Calculated properties

tetragonal CaYPt₂ (space group P4/mmm), (110)-oriented surface, 9.8 Å thick film by HISS+SOC → work function 3.2 eV
BaPt2Zn4 (space group P42/mnm), (100) surface, 3.9 Å film by DFT-PBEsol → work function 4.2 eV
rhombohedral ordered Zr₀.₅Ti₀.₅As (space group R3m), (11-20)-oriented surface, 3.7 Å thick film by MS-B86bl → work function 4.2 eV
tetragonal MgNiSi (space group P4/nmm), (100)-oriented surface, 5.8 Å thick film by DFT-PBEsol → work function 4.4 eV
orthorhombic Mg₂La₃Au₃Sn (space group Amm2), (010)-oriented surface, 6.5 Å thick film by BEEF-vdW → work function 3.2 eV
cobalt(IV) oxide (CoO₂), Pd_Co center in a sheet, 1-in-12 replacement by DFT-r2SCAN → work function 8.1 eV
tetragonal ordered Sr₃In₀.₅Al₀.₅ (space group I4/mmm), (100)-oriented surface, 5.7 Å thick film by DFT-r2SCAN → work function 2.6 eV
tetragonal Y₅Ru₄Ni (space group P4/mmm), (101)-oriented surface, 13.2 Å thick film by DFT-HSE06 → work function 3.1 eV